First-principles data

r2SCAN meta-GGA gives IrHo₃ (Pnma) a shear modulus of 23.3 GPa, a Young's modulus of 62.5 GPa, a Poisson ratio of 0.34, a density of 11 g/cm³, a hydrostatic bulk modulus of 66.2 GPa and a universal anisotropy index of 1.0. r2SCAN+rVV10 predicts that ordered SrTe₀.₈S₀.₂ (I4/mmm) has a shear modulus of 24.8 GPa, a Young's modulus of 61.2 GPa, a Poisson ratio of 0.23, a density of 4.63 g/cm³, a hydrostatic bulk modulus of 38.4 GPa and a universal anisotropy index of 0.90. r2SCAN meta-GGA gives Al₂NbTi₅ (I4/mmm) a shear modulus of 48.5 GPa, a Young's modulus of 128 GPa, a Poisson ratio of 0.32, a density of 4.74 g/cm³, a hydrostatic bulk modulus of 120 GPa and a universal anisotropy index of 1.9. r2SCAN meta-GGA gives SnZnMn₄C₂ (P6̄m2) a shear modulus of 68.6 GPa, a Young's modulus of 169 GPa, a Poisson ratio of 0.23, a density of 7.11 g/cm³, a hydrostatic bulk modulus of 103 GPa and a universal anisotropy index of 0.19.